Calculated properties

Formula; Space group; System; Functional; Remark; Result
Co₄RuSi₁₀; #139; -; GGA-PBEsol; -; N(E) within ~0.4 eV of E_F 0.400 states/eV per atom
TaWS4; -; sheet; GGA-PBEsol; -; N(E) within ~0.2 eV of E_F 0.412 states/eV per atom
BiScSe₂Te; #160; -; PET-OMat-S+D3(BJ) (machine-learned potential); -; "C44 20.03 GPa; Poisson's ratio (Voigt–Reuss–Hill average) 0.271"
NbMo; I41/amd; -; rev-vdW-DF2; doubtful: it includes the strain energy of another functional's geometry; configurational energy (Cmmm ordering taken as zero) 0.667 meV atom⁻¹
AgInMo₂O₈ (silver indium molybdate); #82; P = 10 GPa; GGA-PBE; -; electron effective mass m* 0.96 m_e
Sc₂InN₃; #164; same cell size and shape as YSc₂N₃; GGA-PBE; -; "Voigt–Reuss–Hill shear modulus 93.42 GPa; E_VRH 232.3 GPa; C11 324.4 GPa; C12 82.56 GPa; C13 54.56 GPa"
rock-salt BaTe; Fm-3m; -; GGA-PBE; -; "Poisson's ratio (Voigt–Reuss–Hill average) 0.258; polycrystalline P-wave velocity 3.190 km/s; polycrystalline shear wave velocity 1.821 km/s; θ_D^el 170.6 K"
NbTaI₈; #89; -; PET-OMat-S (machine-learned potential); doubtful: it relaxed to a cell whose proportions differ from the given one's by over 8%; mean atomic volume 54 Å³ per atom